At the DD-PBE0 level, F-doped amorphous In-Ga-O (one F_O, In:Ga = 1:5) (at an O site originally bonded to Ga at 1.85 Å, Ga at 1.87 Å, Ga at 1.95 Å, Fermi level at the conduction band minimum, against ½F2 and ½O2) (remark: a learned potential made the glass; not checked against measurements; one site in one model; may include the glass's own relaxation; the ion has left its site, so it's more like an interstitial near a neutral vacancy) shows a charged-state formation energy (q = -1) of 0.04 eV.